With r²SCAN, we obtain for InMg4Ni (space group Immm) a Ni 3d PDOS at EF (states/eV/Ni atom) of 0.28, an In 5s PDOS at EF (states/eV/In atom) of 0.066 and an In 5p PDOS at EF (states/eV/In atom) of 0.55.

Calculations on CNSn2Zr4 (space group P-3m1) with r²SCAN yield a Zr 4d PDOS at EF (states/eV/Zr atom) of 0.51, a Sn 5s PDOS at EF (states/eV/Sn atom) of 0.027, a Sn 5p PDOS at EF (states/eV/Sn atom) of 0.23, a C 2p PDOS at EF (states/eV/C atom) of 0.055 and a N 2p PDOS at EF (states/eV/N atom) of 0.078.

With r²SCAN, we obtain for GdInPt2 (space group P6_3/mmc) a Gd 5d PDOS at EF (states/eV/Gd atom) of 0.53, a Gd 4f PDOS at EF (states/eV/Gd atom) of 0.025, a Pt 5d PDOS at EF (states/eV/Pt atom) of 0.20, an In 5s PDOS at EF (states/eV/In atom) of 0.053 and an In 5p PDOS at EF (states/eV/In atom) of 0.62.

With r²SCAN, we obtain for BiDy2O2 (space group I4/mmm) a Dy 5d PDOS at EF (states/eV/Dy atom) of 0.052, a Bi 6s PDOS at EF (states/eV/Bi atom) of 0.015, a Bi 6p PDOS at EF (states/eV/Bi atom) of 0.41 and an O 2p PDOS at EF (states/eV/O atom) of 0.010.

Calculations on AuCu4Pt3 (space group I4/mmm) with r²SCAN yield a Pt 5d PDOS at EF (states/eV/Pt atom) of 0.41, a Cu 3d PDOS at EF (states/eV/Cu atom) of 0.17 and an Au 5d PDOS at EF (states/eV/Au atom) of 0.13.

With r²SCAN, we obtain for CoGeNb (space group Pnma) a Nb 4d PDOS at EF (states/eV/Nb atom) of 0.39, a Co 3d PDOS at EF (states/eV/Co atom) of 0.50, a Ge 4s PDOS at EF (states/eV/Ge atom) of 0.003 and a Ge 4p PDOS at EF (states/eV/Ge atom) of 0.040.

Calculations on Al3CuLa3Pd2 (space group P-62m) with r²SCAN yield a La 5d PDOS at EF (states/eV/La atom) of 0.66, a La 4f PDOS at EF (states/eV/La atom) of 0.10, a Pd 4d PDOS at EF (states/eV/Pd atom) of 0.15, a Cu 3d PDOS at EF (states/eV/Cu atom) of 0.10 and an Al 3p PDOS at EF (states/eV/Al atom) of 0.52.

With r²SCAN, we obtain for Ag14AlMg (space group Amm2) an Ag 4d PDOS at EF (states/eV/Ag atom) of 0.048 and an Al 3p PDOS at EF (states/eV/Al atom) of 0.69.

With r²SCAN, we obtain for Cr2Li3MnSe6 (space group C2/m) a Mn 3d PDOS at EF (states/eV/Mn atom) of 0.90, a Cr 3d PDOS at EF (states/eV/Cr atom) of 0.18 and a Se 4p PDOS at EF (states/eV/Se atom) of 0.42.

With r²SCAN, we obtain for AsCoTa (space group Pnma) a Ta 5d PDOS at EF (states/eV/Ta atom) of 0.54, a Co 3d PDOS at EF (states/eV/Co atom) of 0.53, an As 4s PDOS at EF (states/eV/As atom) of 0.009 and an As 4p PDOS at EF (states/eV/As atom) of 0.068.

With r²SCAN+rVV10, we obtain for Cu2MnTe4Tl2 (space group C2/m) a Tl 6s PDOS at EF (states/eV/Tl atom) of 0.078, a Tl 6p PDOS at EF (states/eV/Tl atom) of 0.11, a Cu 3d PDOS at EF (states/eV/Cu atom) of 0.25, a Mn 3d PDOS at EF (states/eV/Mn atom) of 0.29, a Te 5s PDOS at EF (states/eV/Te atom) of 0.013 and a Te 5p PDOS at EF (states/eV/Te atom) of 0.63.

With r²SCAN, we obtain for B4Nb3Ru10Y3 (space group Amm2) an Y 4d PDOS at EF (states/eV/Y atom) of 0.34, a Nb 4d PDOS at EF (states/eV/Nb atom) of 0.46, a Ru 4d PDOS at EF (states/eV/Ru atom) of 0.54 and a B 2p PDOS at EF (states/eV/B atom) of 0.23.

With r²SCAN, we obtain for La2Al3Si2 (space group C2/m) a La 5d PDOS at EF (states/eV/La atom) of 0.58, a La 4f PDOS at EF (states/eV/La atom) of 0.082, an Al 3p PDOS at EF (states/eV/Al atom) of 0.22 and a Si 3p PDOS at EF (states/eV/Si atom) of 0.22.

Calculations on PPd2 (space group Fm-3m) with r²SCAN yield a Pd 4d PDOS at EF (states/eV/Pd atom) of 0.48 and a P 3p PDOS at EF (states/eV/P atom) of 0.65.

Calculations on CuLaY2 (space group P4mm) with r²SCAN yield a La 5d PDOS at EF (states/eV/La atom) of 1.36, a La 4f PDOS at EF (states/eV/La atom) of 0.12, an Y 4d PDOS at EF (states/eV/Y atom) of 0.68 and a Cu 3d PDOS at EF (states/eV/Cu atom) of 0.12.

Calculations on TiAu3Zn (space group C2/m) with r²SCAN yield a Ti 3d PDOS at EF (states/eV/Ti atom) of 1.06, an Au 5d PDOS at EF (states/eV/Au atom) of 0.083 and a Zn 3d PDOS at EF (states/eV/Zn atom) of 0.004.

Calculations on IrRh5Zn4 (space group P4/mmm) with r²SCAN yield a Rh 4d PDOS at EF (states/eV/Rh atom) of 0.72, an Ir 5d PDOS at EF (states/eV/Ir atom) of 1.07 and a Zn 3d PDOS at EF (states/eV/Zn atom) of 0.018.

Calculations on La8ZnIn2 (space group C2/m) with r²SCAN yield a La 5d PDOS at EF (states/eV/La atom) of 1.00, a La 4f PDOS at EF (states/eV/La atom) of 0.12, a Zn 3d PDOS at EF (states/eV/Zn atom) of 0.017, an In 5s PDOS at EF (states/eV/In atom) of 0.019 and an In 5p PDOS at EF (states/eV/In atom) of 0.26.

Calculations on LaScTe2 (space group R-3m) with r²SCAN+rVV10 yield a La 5d PDOS at EF (states/eV/La atom) of 0.91, a La 4f PDOS at EF (states/eV/La atom) of 0.22, a Sc 3d PDOS at EF (states/eV/Sc atom) of 1.22, a Te 5s PDOS at EF (states/eV/Te atom) of 0.006 and a Te 5p PDOS at EF (states/eV/Te atom) of 0.071.

Calculations on Ni2Rh3W (space group Cmmm) with r²SCAN yield a W 5d PDOS at EF (states/eV/W atom) of 0.64, a Ni 3d PDOS at EF (states/eV/Ni atom) of 0.77 and a Rh 4d PDOS at EF (states/eV/Rh atom) of 0.67.

With r²SCAN, we obtain for Sc4NbCo5 (space group P4/mmm) a Sc 3d PDOS at EF (states/eV/Sc atom) of 0.32, a Nb 4d PDOS at EF (states/eV/Nb atom) of 0.97 and a Co 3d PDOS at EF (states/eV/Co atom) of 0.21.

With r²SCAN+rVV10, we obtain for TlMnGeSe3 (space group P21/m) a Tl 6s PDOS at EF (states/eV/Tl atom) of 0.035, a Tl 6p PDOS at EF (states/eV/Tl atom) of 0.12, a Mn 3d PDOS at EF (states/eV/Mn atom) of 0.53, a Ge 4s PDOS at EF (states/eV/Ge atom) of 0.069, a Ge 4p PDOS at EF (states/eV/Ge atom) of 0.085 and a Se 4p PDOS at EF (states/eV/Se atom) of 0.35.

Calculations on Mg4Rh3Zn (space group I4/mmm) with r²SCAN yield a Rh 4d PDOS at EF (states/eV/Rh atom) of 0.27 and a Zn 3d PDOS at EF (states/eV/Zn atom) of 0.004.

With r²SCAN, we obtain for Al2SbY6 (space group Immm) an Y 4d PDOS at EF (states/eV/Y atom) of 0.80, an Al 3p PDOS at EF (states/eV/Al atom) of 0.27, a Sb 5s PDOS at EF (states/eV/Sb atom) of 0.012 and a Sb 5p PDOS at EF (states/eV/Sb atom) of 0.13.

With r²SCAN+rVV10, we obtain for ordered Ta0.5Nb0.5Te2 (space group P1) a Ta 5d PDOS at EF (states/eV/Ta atom) of 0.67, a Nb 4d PDOS at EF (states/eV/Nb atom) of 0.61, a Te 5s PDOS at EF (states/eV/Te atom) of 0.010 and a Te 5p PDOS at EF (states/eV/Te atom) of 0.20.

With r²SCAN, we obtain for Co6Ga6Mg (space group Immm) a Co 3d PDOS at EF (states/eV/Co atom) of 0.63, a Ga 4s PDOS at EF (states/eV/Ga atom) of 0.038 and a Ga 4p PDOS at EF (states/eV/Ga atom) of 0.24.

Calculations on CuGa2MgPt4 (space group R-3m) with r²SCAN yield a Pt 5d PDOS at EF (states/eV/Pt atom) of 0.43, a Cu 3d PDOS at EF (states/eV/Cu atom) of 0.13, a Ga 4s PDOS at EF (states/eV/Ga atom) of 0.071 and a Ga 4p PDOS at EF (states/eV/Ga atom) of 0.38.

With r²SCAN+U, we obtain for Ca3Ir2LaMn2O12 (space group P1) a Ca 3d PDOS at EF (states/eV/Ca atom) of 0.030, a La 5d PDOS at EF (states/eV/La atom) of 0.043, a La 4f PDOS at EF (states/eV/La atom) of 0.019, a Mn 3d PDOS at EF (states/eV/Mn atom) of 0.19, an Ir 5d PDOS at EF (states/eV/Ir atom) of 1.24 and an O 2p PDOS at EF (states/eV/O atom) of 0.18.

Calculations on Pt6Cu5Sn (space group Cmmm) with r²SCAN yield a Pt 5d PDOS at EF (states/eV/Pt atom) of 0.40, a Cu 3d PDOS at EF (states/eV/Cu atom) of 0.23, a Sn 5s PDOS at EF (states/eV/Sn atom) of 0.094 and a Sn 5p PDOS at EF (states/eV/Sn atom) of 0.26.

Calculations on CPuRu3 (space group Pm-3m) with r²SCAN yield a Pu 6d PDOS at EF (states/eV/Pu atom) of 0.079, a Pu 5f PDOS at EF (states/eV/Pu atom) of 0.50, a Ru 4d PDOS at EF (states/eV/Ru atom) of 0.48 and a C 2p PDOS at EF (states/eV/C atom) of 0.028.

Calculations on Ir4NiSc5 (space group P4/mmm) with r²SCAN yield a Sc 3d PDOS at EF (states/eV/Sc atom) of 0.20, a Ni 3d PDOS at EF (states/eV/Ni atom) of 0.48 and an Ir 5d PDOS at EF (states/eV/Ir atom) of 0.18.

With r²SCAN, we obtain for HfNi4P4Zr2 (space group Pm) a Hf 5d PDOS at EF (states/eV/Hf atom) of 0.25, a Zr 4d PDOS at EF (states/eV/Zr atom) of 0.37, a Ni 3d PDOS at EF (states/eV/Ni atom) of 0.22 and a P 3p PDOS at EF (states/eV/P atom) of 0.082.